Task: estimate the HSE06 on r²SCAN geometries result for a Zn atom (bonded to 4 O; to 5 O without the defect; 2.33 Å from the defect) at an O vacancy holding one H (charge +1; as H on metal; the missing O was bonded to 1 Ga and 3 Zn; nearest metals Ga at 1.7 Å, Zn at 2.2 Å, Zn at 2.3 Å, Zn at 2.6 Å and Zn at 3.4 Å) in amorphous Ga-Zn oxide (Ga:Zn = 1:2) (remark: such values missed their lab check; a learned potential made the glass).
Answer: quadrupole coupling C_Q of ⁶⁷Zn -27.2 MHz

Q: What does r²SCAN molecular dynamics give for the recoil ejection of N from the surface of rearranged form of amorphous Si3N4 with NH2 and NH (kick along the outward normal to the N atom, which has 3 N-Si bonds to the surface and lies 2.80 Å below the highest atom, 1.16 nm² cell at 0 K) (remark: not checked against measurements; a learned potential made the glass; from the kinematics of one elastic head-on hit from behind, so not a sputtering threshold)?
A: The minimum He ion energy to give the threshold recoil is 16.6 eV, the minimum Ne ion energy to give the threshold recoil is 11.9 eV, the minimum Ar ion energy to give the threshold recoil is 14.9 eV, the minimum Kr ion energy to give the threshold recoil is 23.4 eV, the minimum Xe ion energy to give the threshold recoil is 33.0 eV and the minimum electron energy to give the threshold recoil is 68.7 keV.

Q: What does ωB97M-V/SMD//B3LYP-D4 give for Si–Ge bond cleavage in SiH2(OH)-GeH3 (SiGe cluster model) by OH⁻ and N(CH3)4⁺ in aqueous solution (microsolvated by 3 additional H2O, c(preassociated etchant) = 1 mol/L, associative path) (remark: this method missed its lab check)?
A: The electronic energy of the product complex relative to the separated reactants is -153.8 kJ/mol.

Task: estimate the rev-vdW-DF2 result for the reaction H2* → 2 H* on Al/Co-terminated CoAl(110) precovered with 14.3 Al per nm² (0.91 nm² cell) (remark: this method missed its lab check on clean surfaces' barriers).
Answer: reverse activation barrier from the separately adsorbed products 1.51 eV and energy of the transition state relative to the gas-phase reactant 0.61 eV

Task: estimate the PBEsol on r²SCAN geometries result for a lattice P atom given an initial recoil energy in gallium monophosphide [#216] (E_recoil = 20.6 eV, single run, T = 0 K, N = 144 atoms, CN = 4 (Ga), PKA direction [-0.08 -1 -0.75], 33° off the PKA→Ga bond vector, impact parameter b = 0.6 Å to P 3.8 Å ahead) (remark: not checked against measurements).
Answer: energy stored in the relaxed damage 6.25 eV

Task: estimate the optB88-vdW//rev-vdW-DF2 result for CH3CH2I* dissociation to C2H5* + I* on Cl/Ir(111) with 7.8 Cl atoms/nm² (1.03 nm² of surface per periodic cell) (remark: not checked against measurements; the layer rearranges into a higher form than its reference, and a lower one may exist; the search may have missed a lower arrangement of the layer).
Answer: reaction energy (each species adsorbed separately) -0.18 eV

Q: What does rev-vdW-DF2 give for an ordered monolayer of the thiol C12H23F3S (R-SH → RS* + ½ H2, R = 12,12,12-trifluorododecyl) on bare Ag(111) (4.63 molecules per nm², 1 per cell) (remark: without the metal adatoms that real thiolates bind)?
A: The number of gauche bonds in the tails is 0 per cell, the mean number of bonds to the surface is 3 per molecule and the mean bond length from the molecule's S to the surface's Ag is 2.64 Å.

Q: What does transition-state theory on r²SCAN+rVV10 give for the reaction AsH3(g) → AsH2* + H* (dissociative adsorption; AsH2 goes to the In atom and H to the P atom) at two bonded surface atoms (bare In and bare P) on clean InP(111)A-2×2 (1.80 nm² cell) (remark: this method missed its lab check on barriers)?
A: The log10 of the rate of crossing the barrier in s⁻¹ (from the gas at 1 Torr, per free site, 400 °C) is -0.9, the log10 of the rate of crossing the barrier in s⁻¹ (from the gas at 1 Torr, per free site, 550 °C) is -0.2, the log10 of the rate of crossing the barrier in s⁻¹ (from the gas at 1 Torr, per free site, 700 °C) is 0.3, the log10 of the rate constant of crossing the barrier in s⁻¹ (from the adsorbed state, 400 °C) is 6.3, the log10 of the rate constant of crossing the barrier in s⁻¹ (from the adsorbed state, 550 °C) is 7.4 and the log10 of the rate constant of crossing the barrier in s⁻¹ (from the adsorbed state, 700 °C) is 8.2.